DFT results

platinum (Pt) [No. 225], Cr substituting for Pt at an intrinsic stacking fault (ISF) on (111) | r2SCAN meta-GGA | m_Cr at the fault-plane nearest site 3.03 Bohr magnetons | m_Cr away from the fault (bulk-like site) 2.95 Bohr magnetons
scandium trialuminide (Al3Sc) [No. 221], Cr_Al center | RPBE on r2SCAN geometries | Cr magnetic moment 3.22 Bohr magnetons
gold (Au) [No. 225], Cr substituting for Au at the (111) coherent twin boundary | r2SCAN meta-GGA | m_Cr at the fault-plane nearest site 3.85 Bohr magnetons | m_Cr away from the fault (bulk-like site) 3.83 Bohr magnetons
molybdenum (Mo) [No. 229], Mo-site Cr at the energy barrier top for 1/2[1-11] shear on (110) | r2SCAN meta-GGA | m_Cr at the fault-plane nearest site 2.34 Bohr magnetons | m_Cr away from the fault (bulk-like site) 0.68 Bohr magnetons
Ag [Fm-3m], Cr on Ag's site at the top of the slip by 1/6[11-2] on (111) | r2SCAN meta-GGA | m_Cr at the fault-plane nearest site 4.06 Bohr magnetons | m_Cr away from the fault (bulk-like site) 4.04 Bohr magnetons
copper (Cu) [No. 225], Cr_Cu at the (111) extrinsic stacking fault | r2SCAN meta-GGA | m_Cr at the fault-plane nearest site 3.40 Bohr magnetons | m_Cr away from the fault (bulk-like site) 3.39 Bohr magnetons
aluminium (Al) [No. 225], Cr substituting for Al at an intrinsic stacking fault (ISF) on (111) | r2SCAN meta-GGA | m_Cr at the fault-plane nearest site 3.02 Bohr magnetons | m_Cr away from the fault (bulk-like site) 2.98 Bohr magnetons